We ran r2SCAN on an O atom (bonded to 1 Ga and 2 Zn at 1.84 to 1.96 Å) in InGaZnO4 in a low-density amorphous state at 5.53 g/cm³ (defect-free, melt-quenched sample 7) (remark: such values missed their lab check; a learned potential made the glass) and found that its quadrupole coupling C_Q of ¹⁷O is 4.61 MHz and its field-gradient asymmetry η is 0.18.